Formula & System & Method & Remark & Bond dissociation energy at 0 K [eV] \\
\hline
loss of PH$_{3}$ from GeF$_{4}$(PH$_{3}$) to give GeF$_{4}$ in the gas phase & - & ωB97M-V//ωB97X-D3(BJ) & not checked against measurements & 0.07 \\
gas-phase dissociation BEt2Cl → BEt2 + Cl & - & PBE0-D3(BJ)//ωB97X-D3(BJ) & not checked against measurements & 5.29 \\
gas-phase dissociation SiH3(iPr-amd) → SiH3 + iPr-amd & iPr-amd: N,N'-diisopropylacetamidinato & ωB97M-V//ωB97X-D3(BJ) & not checked against measurements & 3.93 \\
the gas-phase dissociation TiCl4(PH3) → TiCl4 + PH3 & - & PBE0-D3(BJ)//ωB97X-D3(BJ) & not checked against measurements & 0.24 \\
the gas-phase dissociation GeH2Br2 → GeH2Br + Br & - & PBE0-D3(BJ)//ωB97X-D3(BJ) & not checked against measurements & 3.42 \\
the gas-phase dissociation ReOF5 → ReOF4 + F & - & PBE0-D3(BJ)//ωB97X-D3(BJ) & not checked against measurements & 2.68 \\
gas-phase dissociation Te(SMe)2 → Te(SMe) + SMe & - & ωB97M-V//ωB97X-D3(BJ) & not checked against measurements & 2.09 \\
the gas-phase dissociation CrOCl2 → CrCl2 + O & - & CCSD(T)//ωB97X-D3(BJ) & not checked against measurements; some of this molecule's thresholds have a large triples correction & 5.01 \\
dissociation of gaseous TiO into Ti and O atoms & - & r2SCAN-D4//ωB97X-D3(BJ) & not checked against measurements; a ground state's spin is unsure & 7.66 \\
loss of CF$_{3}$ from La(CF$_{3}$)$_{2}$ to give La(CF$_{3}$) in the gas phase & - & ωB97M-V//ωB97X-D3(BJ) & not checked against measurements; spin-contaminated; the neutral has a lower form & 3.48 \\
gas-phase dissociation Si(OH)(OEt)3 → Si(OEt)3 + OH & - & B2GP-PLYP-D3(BJ)//ωB97X-D3(BJ) & not checked against measurements & 5.83 \\
gas-phase dissociation Bi(NMe2) → Bi + NMe2 & - & r2SCAN-D4//ωB97X-D3(BJ) & not checked against measurements; a ground state's spin is unsure & 1.44 \\
the gas-phase dissociation BeMe → Be + CH3 & - & B2GP-PLYP-D3(BJ)//ωB97X-D3(BJ) & not checked against measurements & 2.23 \\
the gas-phase dissociation BMeEt → BEt + CH3 & - & CCSD(T)//ωB97X-D3(BJ) & not checked against measurements & 3.11 \\
gas-phase dissociation InCpMe → InCp + CH3 & - & ωB97M-V//ωB97X-D3(BJ) & not checked against measurements & 0.21 \\
gas-phase dissociation Hf(NH2)(NMe2)2 → Hf(NMe2)2 + NH2 & - & PBE0-D3(BJ)//ωB97X-D3(BJ) & not checked against measurements & 4.33 \\